1. gas-phase dissociative electron attachment e⁻ + nPrNH2 → nPr⁻ + NH2, parent molecule: propylamine: r2SCAN-D4//ωB97X-D3(BJ) (remark: not checked against measurements) Eth (thermochemical, 0 K) 3.46 eV
2. gas-phase dissociative electron attachment e⁻ + Mo(NtBu)(NMe2)2 → Mo(NtBu)(NMe2) + NMe2⁻: r2SCAN-D4//ωB97X-D3(BJ) (remark: not checked against measurements; a ground state's spin is unsure) Eth (thermochemical, 0 K) 2.45 eV
3. dissociative electron attachment to gas-phase Sn(OH)3 forming OH⁻ and Sn(OH)2: CCSD(T)//ωB97X-D3(BJ) (remark: not checked against measurements) Eth (thermochemical, 0 K) -0.01 eV
4. gas-phase dissociative ionization e⁻ + Al(OEt)3 → Al(OEt)2⁺ (rearranged) + OEt + 2 e⁻: PBE0-D3(BJ)//ωB97X-D3(BJ) (remark: not checked against measurements; a structure keeps a stray imaginary mode) Eth (thermochemical, 0 K) 11.27 eV
5. gas-phase dissociative ionization e⁻ + AlMe(iPr) → AlMe⁺ + iPr + 2 e⁻: B2GP-PLYP-D3(BJ)//ωB97X-D3(BJ) (remark: not checked against measurements) Eth (thermochemical, 0 K) 9.09 eV
6. the gas-phase dissociative electron attachment e⁻ + RuF(CO)3 → RuF(CO)2⁻ + CO: ωB97M-V//ωB97X-D3(BJ) (remark: not checked against measurements; unsure, as CCSD(T) disagrees) Eth (thermochemical, 0 K) -1.32 eV
7. electron-impact ion-pair formation from gas-phase MgCl(NCO) giving Mg(NCO)⁺ and Cl⁻: B2GP-PLYP-D3(BJ)//ωB97X-D3(BJ) (remark: not checked against measurements) Eth (thermochemical, 0 K) 8.99 eV
8. MnO2 + F⁺ + 2e⁻ channel in the electron ionization of gas-phase MnO2F: ωB97M-V//ωB97X-D3(BJ) (remark: not checked against measurements; a ground state's spin is unsure) Eth (thermochemical, 0 K) 21.69 eV
9. MoClBr + O⁺ + 2e⁻ channel in the electron ionization of gas-phase MoOClBr: PBE0-D3(BJ)//ωB97X-D3(BJ) (remark: not checked against measurements) Eth (thermochemical, 0 K) 20.26 eV
10. gas-phase dissociative ionization e⁻ + SnH(OMe)3 → Sn(OMe)3 + H⁺ + 2 e⁻: B2GP-PLYP-D3(BJ)//ωB97X-D3(BJ) (remark: not checked against measurements) Eth (thermochemical, 0 K) 16.47 eV
11. electron-impact ion-pair formation from gas-phase MnO(OH) giving Mn(OH)⁺ and O⁻: r2SCAN-D4//ωB97X-D3(BJ) (remark: not checked against measurements) Eth (thermochemical, 0 K) 10.52 eV
12. dissociative electron capture by gaseous ReO2Cl3 to give ReOCl3 + O⁻: B2GP-PLYP-D3(BJ)//ωB97X-D3(BJ) (remark: not checked against measurements) Eth (thermochemical, 0 K) 3.53 eV
13. gas-phase dissociative electron attachment e⁻ + EtCOMe → CH3CO⁻ + C2H5, parent molecule: 2-butanone: B2GP-PLYP-D3(BJ)//ωB97X-D3(BJ) (remark: not checked against measurements) Eth (thermochemical, 0 K) 3.12 eV
14. Sn(OH)2 + F⁺ + 2e⁻ channel in the electron ionization of gas-phase SnF(OH)2: CCSD(T)//ωB97X-D3(BJ) (remark: not checked against measurements) Eth (thermochemical, 0 K) 20.18 eV
15. gas-phase dissociative ionization e⁻ + GeH2Me → GeH2⁺ (as loosely held pieces) + CH3 + 2 e⁻: PBE0-D3(BJ)//ωB97X-D3(BJ) (remark: not checked against measurements) Eth (thermochemical, 0 K) 11.03 eV
16. gas-phase dissociative ionization e⁻ + PH(NHMe)2 → P(NHMe)2 + H⁺ + 2 e⁻: ωB97M-V//ωB97X-D3(BJ) (remark: not checked against measurements) Eth (thermochemical, 0 K) 16.75 eV